First-principles data

According to HSE, monoclinic ordered Zr0.5Ti0.5S0.5Se1.5 in Pm (+1% uniaxial strain along [001]) has a computed smallest direct gap of 0.764 eV.